Crystal	Space group	Case	Theory	Remark	Result
CaAl<sub>2</sub>	Fd-3m, cubic	calcium antisite on the aluminum site paired with aluminum interstitial, minimum-energy arrangement from the configurations searched	r2SCAN + dilute-defect thermodynamics with r2SCAN vibrations	not checked against measurements	log10 of the equilibrium concentration per lattice site at 400 °C (stoichiometric crystal) -27.1; log10 of the equilibrium concentration per lattice site at 400 °C (0.2 at.% excess Al) -31.7; log10 of the equilibrium concentration per lattice site at 400 °C (0.2 at.% excess Ca) -20.7
AlCu<sub>3</sub>	Pmmn, orthorhombic	Cu on the Al site, with lattice parameters ordered a < b	r2SCAN + dilute-defect thermodynamics with r2SCAN vibrations	not checked against measurements	log10 of the equilibrium concentration per lattice site at 400 °C (stoichiometric crystal) -3.0; log10 of the equilibrium concentration per lattice site at 400 °C (0.2 at.% excess Al) -3.4; log10 of the equilibrium concentration per lattice site at 400 °C (0.2 at.% excess Cu) -2.6
YSi (yttrium monosilicide)	Cmcm, orthorhombic	Si on the Y site, minimum-energy arrangement from the configurations searched	RPBE + dilute-defect thermodynamics with r2SCAN vibrations	not checked against measurements	log10 of the equilibrium concentration per lattice site at 400 °C (stoichiometric crystal) -17.1; log10 of the equilibrium concentration per lattice site at 400 °C (0.2 at.% excess Si) -2.9; log10 of the equilibrium concentration per lattice site at 400 °C (0.2 at.% excess Y) -39.8
AlMo<sub>3</sub>	Pm-3n, cubic	Al on the Mo site	r2SCAN + dilute-defect thermodynamics with r2SCAN vibrations	not checked against measurements	log10 of the equilibrium concentration per lattice site at 400 °C (stoichiometric crystal) -9.4; log10 of the equilibrium concentration per lattice site at 400 °C (0.2 at.% excess Al) -2.7; log10 of the equilibrium concentration per lattice site at 400 °C (0.2 at.% excess Mo) -16.0
AlHf	Cmcm, orthorhombic	Hf-site vacancy	r2SCAN + dilute-defect thermodynamics with r2SCAN vibrations	this method missed its lab check on diffusion in compounds	log10 of the equilibrium concentration per lattice site at 400 °C (stoichiometric crystal) -21.6; log10 of the equilibrium concentration per lattice site at 400 °C (0.2 at.% excess Al) -18.1; log10 of the equilibrium concentration per lattice site at 400 °C (0.2 at.% excess Hf) -25.0
HfSi (hafnium monosilicide)	Pnma, orthorhombic	Si-site vacancy	RPBE + dilute-defect thermodynamics with r2SCAN vibrations	the same calculation in r2SCAN missed its lab check on diffusion in compounds	log10 of the equilibrium concentration per lattice site at 400 °C (stoichiometric crystal) -14.5; log10 of the equilibrium concentration per lattice site at 400 °C (0.2 at.% excess Hf) -2.4; log10 of the equilibrium concentration per lattice site at 400 °C (0.2 at.% excess Si) -22.9
VSi2	P6222	V on Si's site	r2SCAN + dilute-defect thermodynamics with r2SCAN vibrations	not checked against measurements	log10 of the equilibrium concentration per lattice site at 400 °C (stoichiometric crystal) -14.8; log10 of the equilibrium concentration per lattice site at 400 °C (0.2 at.% excess Si) -33.0; log10 of the equilibrium concentration per lattice site at 400 °C (0.2 at.% excess V) -2.7
Mo<sub>3</sub>Al<sub>8</sub>	C2/m, monoclinic	Mo-site vacancy, mult. 4, site sym. m, cell angle β = 101°	r2SCAN + dilute-defect thermodynamics with r2SCAN vibrations	this method missed its lab check on diffusion in compounds; uses lower magnetic states in which it wasn't relaxed	log10 of the equilibrium concentration per lattice site at 400 °C (stoichiometric crystal) -15.9; log10 of the equilibrium concentration per lattice site at 400 °C (0.2 at.% excess Al) -7.3; log10 of the equilibrium concentration per lattice site at 400 °C (0.2 at.% excess Mo) -23.8
AlPt	P2<sub>1</sub>3, cubic	Al-site vacancy	r2SCAN + dilute-defect thermodynamics with r2SCAN vibrations	this method missed its lab check on diffusion in compounds	log10 of the equilibrium concentration per lattice site at 400 °C (stoichiometric crystal) -12.1; log10 of the equilibrium concentration per lattice site at 400 °C (0.2 at.% excess Al) -18.8; log10 of the equilibrium concentration per lattice site at 400 °C (0.2 at.% excess Pt) -7.8
TiSi<sub>2</sub> (titanium disilicide)	Fddd, orthorhombic	Si self-interstitial, Si-Si split interstitial on the Si site, lowest-energy configuration found, axes chosen with a shortest and c longest	RPBE + dilute-defect thermodynamics with r2SCAN vibrations	not checked against measurements	log10 of the equilibrium concentration per lattice site at 400 °C (stoichiometric crystal) -16.0; log10 of the equilibrium concentration per lattice site at 400 °C (0.2 at.% excess Si) -11.0; log10 of the equilibrium concentration per lattice site at 400 °C (0.2 at.% excess Ti) -20.4
RhSi (rhodium silicide)	Pnma, orthorhombic	Si-site vacancy	PBEsol + dilute-defect thermodynamics with r2SCAN vibrations	the same calculation in r2SCAN missed its lab check on diffusion in compounds	log10 of the equilibrium concentration per lattice site at 400 °C (stoichiometric crystal) -16.0; log10 of the equilibrium concentration per lattice site at 400 °C (0.2 at.% excess Rh) -7.0; log10 of the equilibrium concentration per lattice site at 400 °C (0.2 at.% excess Si) -25.0
Mo<sub>3</sub>Si (trimolybdenum silicide)	Pm-3n, cubic	Mo self-interstitial, most favourable hollow-site position identified, excluding dumbbell configurations	r2SCAN + dilute-defect thermodynamics with r2SCAN vibrations	not checked against measurements	log10 of the equilibrium concentration per lattice site at 400 °C (stoichiometric crystal) -53.0; log10 of the equilibrium concentration per lattice site at 400 °C (0.2 at.% excess Mo) -50.5; log10 of the equilibrium concentration per lattice site at 400 °C (0.2 at.% excess Si) -55.5
WAl<sub>5</sub>	P6<sub>3</sub>22, hexagonal	W on the Al site, site symmetry .2., mult. 6	r2SCAN + dilute-defect thermodynamics with r2SCAN vibrations	not checked against measurements	log10 of the equilibrium concentration per lattice site at 400 °C (stoichiometric crystal) -14.6; log10 of the equilibrium concentration per lattice site at 400 °C (0.2 at.% excess Al) -22.7; log10 of the equilibrium concentration per lattice site at 400 °C (0.2 at.% excess W) -5.0
LaAl<sub>2</sub>	Fd-3m, cubic	Al-site vacancy	RPBE + dilute-defect thermodynamics with r2SCAN vibrations	the same calculation in r2SCAN missed its lab check on diffusion in compounds	log10 of the equilibrium concentration per lattice site at 400 °C (stoichiometric crystal) -9.6; log10 of the equilibrium concentration per lattice site at 400 °C (0.2 at.% excess Al) -12.3; log10 of the equilibrium concentration per lattice site at 400 °C (0.2 at.% excess La) -6.4
RhAl (rhodium aluminide)	Pm-3m, cubic	Rh on the Al site	r2SCAN + dilute-defect thermodynamics with r2SCAN vibrations	not checked against measurements	log10 of the equilibrium concentration per lattice site at 400 °C (stoichiometric crystal) -17.3; log10 of the equilibrium concentration per lattice site at 400 °C (0.2 at.% excess Al) -28.0; log10 of the equilibrium concentration per lattice site at 400 °C (0.2 at.% excess Rh) -6.7
AlIr	Pm-3m, cubic	Ir-site vacancy	PBEsol + dilute-defect thermodynamics with r2SCAN vibrations	the same calculation in r2SCAN missed its lab check on diffusion in compounds; pairs of vacancies form at almost no cost in this crystal	log10 of the equilibrium concentration per lattice site at 400 °C (stoichiometric crystal) -3.1; log10 of the equilibrium concentration per lattice site at 400 °C (0.2 at.% excess Al) -2.4; log10 of the equilibrium concentration per lattice site at 400 °C (0.2 at.% excess Ir) -3.7
Pd<sub>2</sub>Si (palladium silicide)	P-62m, hexagonal	Si-site vacancy, site with mult. 2, site symm. -6..	r2SCAN + dilute-defect thermodynamics with r2SCAN vibrations	this method missed its lab check on diffusion in compounds; the vibrations may not be converged with the k-points; the crystal distorts easily, so it may depend on the cell; may be far off, as the crystal is nearly unstable	log10 of the equilibrium concentration per lattice site at 400 °C (stoichiometric crystal) -10.0; log10 of the equilibrium concentration per lattice site at 400 °C (0.2 at.% excess Pd) -4.3; log10 of the equilibrium concentration per lattice site at 400 °C (0.2 at.% excess Si) -16.7
ScAl<sub>2</sub>	Fd-3m, cubic	Al self-interstitial, Al-Al dumbbell on the Al site, approximately along ⟨01-1⟩	PBEsol + dilute-defect thermodynamics with r2SCAN vibrations	not checked against measurements	log10 of the equilibrium concentration per lattice site at 400 °C (stoichiometric crystal) -25.2; log10 of the equilibrium concentration per lattice site at 400 °C (0.2 at.% excess Al) -22.9; log10 of the equilibrium concentration per lattice site at 400 °C (0.2 at.% excess Sc) -27.5
Al<sub>3</sub>Ta (tantalum trialuminide)	I4/mmm, tetragonal	Al-site vacancy, multiplicity 2, point symmetry D_4h, Strukturbericht D0_22	r2SCAN + dilute-defect thermodynamics with r2SCAN vibrations	this method missed its lab check on diffusion in compounds	log10 of the equilibrium concentration per lattice site at 400 °C (stoichiometric crystal) -12.7; log10 of the equilibrium concentration per lattice site at 400 °C (0.2 at.% excess Al) -15.2; log10 of the equilibrium concentration per lattice site at 400 °C (0.2 at.% excess Ta) -10.8
Al3Nb	I4/mmm	Nb on Al's site paired with interstitial Al, lowest such form found, D022 structure	r2SCAN + dilute-defect thermodynamics with r2SCAN vibrations	not checked against measurements	log10 of the equilibrium concentration per lattice site at 400 °C (stoichiometric crystal) -43.7; log10 of the equilibrium concentration per lattice site at 400 °C (0.2 at.% excess Al) -54.5; log10 of the equilibrium concentration per lattice site at 400 °C (0.2 at.% excess Nb) -35.6
ReAl<sub>6</sub>	Cmcm, orthorhombic	Al on the Re site	RPBE + dilute-defect thermodynamics with r2SCAN vibrations	not checked against measurements	log10 of the equilibrium concentration per lattice site at 400 °C (stoichiometric crystal) -9.7; log10 of the equilibrium concentration per lattice site at 400 °C (0.2 at.% excess Al) -2.8; log10 of the equilibrium concentration per lattice site at 400 °C (0.2 at.% excess Re) -19.2
Ti<sub>5</sub>Si<sub>3</sub> (pentatitanium trisilicide)	P6<sub>3</sub>/mcm, hexagonal	Ti on the Si site	RPBE + dilute-defect thermodynamics with r2SCAN vibrations	not checked against measurements	log10 of the equilibrium concentration per lattice site at 400 °C (stoichiometric crystal) -10.8; log10 of the equilibrium concentration per lattice site at 400 °C (0.2 at.% excess Si) -23.9; log10 of the equilibrium concentration per lattice site at 400 °C (0.2 at.% excess Ti) -2.7
Ru<sub>2</sub>Si	Pnma, orthorhombic	Si on the Ru site, Wyckoff multiplicity 4, site symmetry .m., lowest-energy configuration found	RPBE + dilute-defect thermodynamics with r2SCAN vibrations	not checked against measurements	log10 of the equilibrium concentration per lattice site at 400 °C (stoichiometric crystal) -7.1; log10 of the equilibrium concentration per lattice site at 400 °C (0.2 at.% excess Ru) -11.5; log10 of the equilibrium concentration per lattice site at 400 °C (0.2 at.% excess Si) -2.7
NiAl (nickel monoaluminide)	Pm-3m, cubic	Ni on the Al site	r2SCAN + dilute-defect thermodynamics with r2SCAN vibrations	not checked against measurements	log10 of the equilibrium concentration per lattice site at 400 °C (stoichiometric crystal) -5.7; log10 of the equilibrium concentration per lattice site at 400 °C (0.2 at.% excess Al) -11.8; log10 of the equilibrium concentration per lattice site at 400 °C (0.2 at.% excess Ni) -2.7
Al<sub>3</sub>V (vanadium trialuminide)	I4/mmm, tetragonal	Al on the vanadium site, tetragonal D0_22-ordered, space group I4/mmm (No. 139)	PBEsol + dilute-defect thermodynamics with r2SCAN vibrations	not checked against measurements	log10 of the equilibrium concentration per lattice site at 400 °C (stoichiometric crystal) -12.6; log10 of the equilibrium concentration per lattice site at 400 °C (0.2 at.% excess Al) -4.2; log10 of the equilibrium concentration per lattice site at 400 °C (0.2 at.% excess V) -19.0
Al<sub>3</sub>Ru<sub>2</sub>	I4/mmm, tetragonal	Ru self-interstitial, most favourable hollow-site position identified, excluding dumbbell configurations	PBEsol + dilute-defect thermodynamics with r2SCAN vibrations	not checked against measurements; uses lower magnetic states in which it wasn't relaxed	log10 of the equilibrium concentration per lattice site at 400 °C (stoichiometric crystal) -42.7; log10 of the equilibrium concentration per lattice site at 400 °C (0.2 at.% excess Al) -49.6; log10 of the equilibrium concentration per lattice site at 400 °C (0.2 at.% excess Ru) -35.9
Zr<sub>2</sub>Si (dizirconium silicide)	I4/mcm, tetragonal	Zr-site vacancy	PBEsol + dilute-defect thermodynamics with r2SCAN vibrations	the same calculation in r2SCAN missed its lab check on diffusion in compounds	log10 of the equilibrium concentration per lattice site at 400 °C (stoichiometric crystal) -27.6; log10 of the equilibrium concentration per lattice site at 400 °C (0.2 at.% excess Si) -22.6; log10 of the equilibrium concentration per lattice site at 400 °C (0.2 at.% excess Zr) -33.5
Hf<sub>2</sub>Si (dihafnium silicide)	I4/mcm, tetragonal	hafnium antisite on the silicon site paired with silicon interstitial, minimum-energy arrangement from the configurations searched	r2SCAN + dilute-defect thermodynamics with r2SCAN vibrations	not checked against measurements	log10 of the equilibrium concentration per lattice site at 400 °C (stoichiometric crystal) -54.3; log10 of the equilibrium concentration per lattice site at 400 °C (0.2 at.% excess Hf) -46.3; log10 of the equilibrium concentration per lattice site at 400 °C (0.2 at.% excess Si) -59.9
Al<sub>3</sub>Ni<sub>5</sub>	Cmmm, orthorhombic	Ni self-interstitial, Ni-Ni dumbbell centred on Ni site, approx. ⟨001⟩ orientation, setting with a shorter than b	RPBE + dilute-defect thermodynamics with r2SCAN vibrations	not checked against measurements	log10 of the equilibrium concentration per lattice site at 400 °C (stoichiometric crystal) -23.4; log10 of the equilibrium concentration per lattice site at 400 °C (0.2 at.% excess Al) -23.8; log10 of the equilibrium concentration per lattice site at 400 °C (0.2 at.% excess Ni) -23.0
ZrSi (zirconium monosilicide)	Cmcm, orthorhombic	zirconium antisite on the silicon site paired with silicon interstitial, minimum-energy arrangement from the configurations searched	RPBE + dilute-defect thermodynamics with r2SCAN vibrations	not checked against measurements	log10 of the equilibrium concentration per lattice site at 400 °C (stoichiometric crystal) -52.9; log10 of the equilibrium concentration per lattice site at 400 °C (0.2 at.% excess Si) -61.3; log10 of the equilibrium concentration per lattice site at 400 °C (0.2 at.% excess Zr) -40.0
Ta<sub>2</sub>Si (ditantalum silicide)	I4/mcm, tetragonal	Ta-site vacancy	PBEsol + dilute-defect thermodynamics with r2SCAN vibrations	the same calculation in r2SCAN missed its lab check on diffusion in compounds	log10 of the equilibrium concentration per lattice site at 400 °C (stoichiometric crystal) -20.5; log10 of the equilibrium concentration per lattice site at 400 °C (0.2 at.% excess Si) -15.6; log10 of the equilibrium concentration per lattice site at 400 °C (0.2 at.% excess Ta) -27.1
Al<sub>3</sub>Sc (scandium trialuminide)	Pm-3m, cubic	Al self-interstitial, most favourable hollow-site position identified, excluding dumbbell configurations	r2SCAN + dilute-defect thermodynamics with r2SCAN vibrations	not checked against measurements	log10 of the equilibrium concentration per lattice site at 400 °C (stoichiometric crystal) -19.9; log10 of the equilibrium concentration per lattice site at 400 °C (0.2 at.% excess Al) -17.5; log10 of the equilibrium concentration per lattice site at 400 °C (0.2 at.% excess Sc) -22.2